Calculated properties

Si(100)-(2×1), with one F on each dimer atom, one impact of a neutral 5 eV Cl atom, incident along the normal, on a line that passes 1.31 Å from Si 2.5 Å below the top and 0.63 Å from Si 3.9 Å below the top, slab at 0 K, depths below the host's highest atom, negative above it | r2SCAN molecular dynamics (remark: the total energy wasn't well conserved; one trajectory, not a mean) | E_kin,proj(t = 73.8 fs) 5.18 eV | E_kin,proj(t = 86.4 fs) 3.65 eV | E_kin,proj(t = 97.7 fs) 1.88 eV | E_kin,proj(t = 106.5 fs) 1.14 eV | E_kin,proj(t = 175.5 fs) 0.70 eV | E_kin,proj(t = 229.5 fs) 0.87 eV